DFT results

hydroxylated (-111) surface of monoclinic HfO2 with 2.3 terminal and 2.3 bridging OH groups per nm², surface O atom (bonded to H and 2 Hf; donating an H bond to O; 0.6 Å below the surface's top heavy atom; one of 3 alike) by r²SCAN on r²SCAN+rVV10 geometries → ground-state QTAIM charge of O -1.37 e, final-state partial charge on O from Bader analysis, including the charge of the core hole -0.83 e
w-aluminum nitride, substitutional Sb impurity at the N site, in its lowest form at each charge by r2SCAN (remark: not checked against measurements) → minimum eigenvalue of the elastic dipole tensor P(q = +2), electron chemical potential at the VBM (positive for a defect that expands the host) 21.1 eV, intermediate principal value of the elastic dipole tensor (positive = expansive) for charge state +2, Fermi level at the VBM 28.3 eV, largest elastic dipole eigenvalue at charge +2, Fermi energy at the valence-band maximum (positive if the lattice expands) 35.4 eV
sapphire (aluminium oxide), substitutional Fe impurity at the Al site, charge -1, spin 2, about C1 symmetry, nucleus: Al with 6 O at 1.86 to 1.99 Å, 3.44 Å from the atom with the most spin by DD-PBE0 on HSE06 geometries (remark: the isotropic part lacks core polarization) → ²⁷Al isotropic hyperfine coupling constant 1.51 MHz, ²⁷Al anisotropic hyperfine constant b (A∥ = a + 2b) 0.55 MHz
amorphous InGaZnO4, O atom (bonded to 2 In and 1 Ga; 2.69 Å from the defect) at an O vacancy holding one H (charge -1; as H on metal; the missing O was bonded to 1 In, 1 Ga and 1 Zn; nearest metals Ga at 1.4 Å, In at 1.7 Å, Zn at 2.2 Å, Zn at 3.3 Å and In at 3.5 Å) by LAK on r²SCAN geometries (remark: such values missed their lab check; a learned potential made the glass; metals trap two of the electrons, and in HSE06 such forms are almost never as stable as charge +1; the sign means little, as η is near 1) → ¹⁷O quadrupole coupling C_Q (eQV_zz/h) 4.41 MHz
Cl-covered Si(001)-2×1, reaction SiH4(g) + Cl* → SiH3* + HCl(g) (exchange with a surface group; the two bonds swap partners) at a surface Ge atom next to Si, 2.36 nm² cell by r²SCAN+rVV10 → change in zero-point energy on adsorption, before reaction 0.03 eV
a free-standing (100) film of 8 cation layers cut from tetragonal (P42/nmc) ZrO2, indexed on a 3.6 × 3.6 × 5.2 Å cell, with 1 × (O replaced by 2 F) on each face per 37 Å² cell by r²SCAN+rVV10 (remark: not checked against measurements; it may have no barrier to the lower form; only metastable; the k-mesh can miss a band edge) → E_vac − E_VBM averaged over both surfaces 8.19 eV, electron affinity averaged over both surfaces 3.62 eV, calculated bandgap (counting any surface states) 4.58 eV
amorphous In-Ga-Zn-O (In:Ga:Zn = 1:4:1), Ga atom (with a share of the trapped electrons; neighbours O at 1.96, 1.96 and 1.96 Å; nearest metal In at 2.67 Å; 1.53 Å from the defect) at an O vacancy holding one H (charge -1; as H on metal; the missing O was bonded to 1 In and 2 Ga; nearest metals Ga at 1.5 Å, In at 1.6 Å, Ga at 2.3 Å, Ga at 3.3 Å and Zn at 3.6 Å) by HSE06 ΔSCF on r²SCAN geometries (remark: not checked against measurements; a learned potential made the glass; metals trap two of the electrons, and in HSE06 such forms are almost never as stable as charge +1; without the cell's charged background, about 0.2 eV higher per unit of positive charge) → Ga 2p binding energy relative to the average for gallium in the defect-free film 0.20 eV
gas-phase dissociative ionization e⁻ + CuCp(PH3) → Cu(PH3)⁺ + Cp + 2 e⁻ by ωB97M-V//ωB97X-D3(BJ) (remark: not checked against measurements) → thermodynamic energy threshold E_thr at 0 K 9.34 eV
Si(111) covered by 1 ML F (one per top Si atom), etch step (*Si)2SiF2 + HF(g) → (*Si)SiF3 + *SiH (HF breaking the Si-Si back bond; once the site has reacted with 1 F2), 1.15 nm² cell by r²SCAN+rVV10 (remark: this method missed its lab check on barriers; an adsorbed atom starts beneath the surface; other bonds change too) → reverse barrier 2.21 eV
perovskite phase of NaTaO3, stress-free, space group Pnma, pseudocubic axes a ≤ b ≤ c by PBEsol on r²SCAN+rVV10 geometries (remark: not checked against measurements) → mean Z*aa(Na) 1.07 e, bb component of the Born effective charge tensor averaged over Na sites 1.07 e, mean sodium Born dynamical charge along c 1.08 e, mean Z*aa(Ta) 8.32 e, bb component of the Born effective charge tensor averaged over Ta sites 8.32 e, mean tantalum Born dynamical charge along c 8.32 e
the gas-phase protolysis GeCl4 + HI → GeCl3I + HCl by CCSD(T)//ωB97X-D3(BJ) → ΔHr(T = 298 K) -9.4 kJ/mol
c-indium sesquioxide, substitutional Li impurity at the In site, charge -1, spin 1/2, on the In site with 6 O at a mean 2.19 Å, about C1 symmetry, nucleus: O with 4 In at 2.16 to 2.28 Å, 2.64 Å from the atom with the most spin by PBEsol on HSE06 geometries (remark: this charge is never the stable one) → ¹⁷O hyperfine coupling (Axx + Ayy + Azz)/3 -8.05 MHz, ¹⁷O axial hyperfine parameter b with A∥ = a + 2b -21.8 MHz, nuclear quadrupole coupling constant of ¹⁷O -1.48 MHz, Voronoi atomic spin population ρ 0.135 electrons
the gas-phase dissociative ionization e⁻ + TaMeCl → TaCl⁺ + CH3 + 2 e⁻ by r²SCAN-D4//ωB97X-D3(BJ) (remark: not checked against measurements; a ground state's spin is unsure) → thermodynamic energy threshold E_thr at 0 K 10.36 eV
amorphous In-Ga-Zn oxide (In:Ga:Zn = 3:1:1), Ga atom (bonded to 5 O at 1.81 to 2.02 Å), defect-free, quenched sample 1 by LAK on r²SCAN geometries (remark: such values missed their lab check; a learned potential made the glass) → NQCC C_Q for Ga-71 13.0 MHz
short-circuited Al(111)/wurtzite Al0.67Sc0.33N(0001)/Al(111) capacitor, 8 cation planes thick, ordered alloy with zigzag chains of the rarer cation, fcc Al strained to fit the film, abrupt single-domain model, with 1 N added for each outermost cation at its top interface, polarized toward the top interface by PBEsol with a finer k-mesh on r²SCAN+rVV10 geometries (remark: not checked against measurements; an electrode reconstructed; an electrode reconstructed in the reference capacitor; includes any change in the interface's reconstruction) → uncorrected reaction energy for N uptake by the stoichiometric interface from N2 at 0 K -2.09 eV per N added
amorphous In-Ga-Zn-O (In:Ga:Zn = 1:1:2), In atom (neighbours O at 2.05, 2.07, 2.17, 2.20 and 2.22 Å; nearest metal Zn at 2.92 Å; 2.39 Å from the defect) at an O vacancy (charge +2; the missing O was bonded to 1 In and 3 Zn; nearest metals Zn at 2.0 Å, Zn at 2.0 Å, Zn at 2.3 Å, In at 2.4 Å and In at 3.3 Å) by HSE06 on r²SCAN geometries (remark: such values missed their lab check, which had only other elements; a learned potential made the glass; includes a lasting rearrangement of the glass) → ¹¹⁵In quadrupolar coupling constant C_Q 364 MHz, electric-field-gradient (EFG) asymmetry η 0.77